ωB97M-V//ωB97X-D3(BJ) gives the gas-phase DEA channel TiF2(OH)2 + e⁻ → TiF2(OH) + OH⁻ (remark: not checked against measurements) a thermochemical threshold energy at 0 K of 2.69 eV.

rev-vdW-DF2//r²SCAN+rVV10 gives the reaction Mn* + BCl3(g) → [1 B in Mn's place, with 1 Cl adsorbed]* + MnCl2(g) at a top Mn atom (originally bonded to 5 O) on (100)-oriented MnO with a clean surface (periodic surface cell, 1.35 nm² in area) (remark: not checked against measurements) a reaction energy of the conversion of -1.67 eV.

HSE06 on r²SCAN geometries gives an In atom (bonded to 7 O; 2.70 Å from the defect) at interstitial H (charge +1; as a hydroxyl; nearest metals In at 2.4 Å, In at 2.6 Å, In at 2.7 Å, In at 2.7 Å and Ga at 2.9 Å) in non-crystalline In-Ga oxide of metal composition In:Ga = 2:1 (remark: such values missed their lab check, which had only other elements; a learned potential made the glass; the sign means little, as η is near 1) a quadrupole coupling C_Q of ¹¹⁵In of -269 MHz.

r2SCAN predicts that interstitial Cu at the perfect 60° dislocation in Si (space group Fd-3m) (Burgers vector 1/2⟨110⟩, line along ⟨110⟩, glide plane (111), core structure: glide set, with a 5/7 ring and its core atoms paired along the line, one defect per 15.4 Å of line) has a distance from Cu to its nearest atom (in the bulk, charge +1) of 2.42 Å and a Löwdin charge of Cu (in the bulk, charge +1) of 0.88 e.

HSE06-D3//r²SCAN+rVV10 predicts that B2H6 adsorbed on bare Ge(100), with buckled dimers (p(2×2)) (coverage 0.78 per nm², reacted: 1 of its B on 1 Ge, 1 of its H on 1 Ge, rearranged, and in the adsorbate 1 B-H bond opened) (remark: the same calculation in r2SCAN+rVV10 missed its lab check; other products may be lower) has a reactive adsorption energy from the gas (negative if exothermic) of -0.72 eV.

RPBE//r²SCAN+rVV10 gives the reaction Al(iBu)3 → C12H26Al* + H* (by C-H scission; Al(iBu)3 = triisobutylaluminium) on clean W(110) surface (1.48 nm² of surface per supercell) (remark: not checked against measurements) a reaction energy (from the separated reactants to the adsorbed products, with the surface annealed) of -0.97 eV.

RPBE//rev-vdW-DF2 gives the reaction Al(C2H5)* + H* → Al* + C2H6* on Al/Sc-terminated Al3Sc(111) (remark: this method puts whole depositions too far uphill) a reaction energy (each species adsorbed separately) of 0.12 eV.

ωB97M-V//r²SCAN+rVV10 gives H2 adsorbed on a full inhibitor layer of pivalic acid (bound by tBuCOOH + OH* → C5H9O2* + H2O; 0.7 per nm²) on methyl-functionalized amorphous SiO2 (model of SiOCH) with 2.8 Si-CH3/nm² and 1.4 OH/nm² (1.45 nm² of surface per supercell) (remark: r2SCAN+rVV10 missed its lab check on layers' densities and losses; one patch of a glass that a learned potential made; the slab may have a lower form) a molecular adsorption energy (negative if bound) of -0.10 eV.

HSE06 predicts that interstitial B in monoclinic HfO2 (space group P21/c) (charge -2, spin 1/2, about C1 symmetry, nucleus: Hf with 7 O at 2.05 to 2.24 Å, 4.72 Å from the atom with the most spin) (remark: this charge is never the stable one) has a net spin on the atom (in its Voronoi cell) of 0.008 electrons, a net s spin on the atom (in its PAW sphere) of 0.001 electrons, a net p spin on the atom (in its PAW sphere) of 0.001 electrons and a net d spin on the atom (in its PAW sphere) of 0.008 electrons.

r²SCAN-D4/SMD//B3LYP-D4 gives the aqueous cleavage of the B-O bond of B(OH)2-OPO(OH)2 (a cluster model of borophosphosilicate glass) by HF2⁻ (extra explicit waters: 3, etchant: 1 M, mechanism: associative) (remark: this method missed its lab check; the change with temperature is unreliable) a log10 of the Eyring rate per bond in s⁻¹ (80 °C, 1 mol/L of etchant) of 8.0.

LDA on r²SCAN+rVV10 geometries predicts that Si_Hf at the 180° domain wall on (110) in polar orthorhombic Hf0.5Zr0.5O2 (space group Pca2_1) (with the tetragonal pattern reversed and the polar layers in register, cations ordered in planes that alternate along c, charge 0, defect at (0.5, 0.5, 0) of the non-polar parent's cell, one defect per 74 Å² of wall, wall moving with oxygen crossing the cation plane) (remark: not checked against measurements; depends on the cell's width; a well on the path isn't counted) has a barrier for the wall to step through the defect (easier direction) of 0.211 eV, a barrier for the wall to step through the defect (harder direction) of 0.562 eV, a highest overall climb for the wall to pass the defect (easier direction) of 0.564 eV and a highest overall climb for the wall to pass the defect (harder direction) of 0.830 eV.

RPBE//rev-vdW-DF2 predicts that the surface reaction NHN_ads → N2_ads + H_ads on HfN(100), Hf/N termination (remark: the program warned about an electronic state) has an activation barrier from the adsorbed reactant of 0.93 eV.